Simulation summary

Compound & Case & Functional & Remark & Ground-state Bader charge of C [e] & C Bader charge (core-hole state, incl. hole charge) [e] & Screening electrons gained by the adsorbate with the core hole (Bader count, which overstates charge transfer) \\
\hline
hydroxylated wurtzite ZnO(0001) (5.6 bridging OH/nm²) & C atom (bonded to 3 H and O) of intact adsorbed MeOH, coverage 0.92 per nm² & r²SCAN on r²SCAN+rVV10 geometries & the slab has an unscreened polarization field; a bond of the surface opens & 0.51 & -0.59 & 0.15 \\